Computed values

crystal  space group  method  atomic volume [A^3/atom]
ZrTi2N2O  I4mm, tetragonal  MACE-MPA-0 (machine-learned potential)  11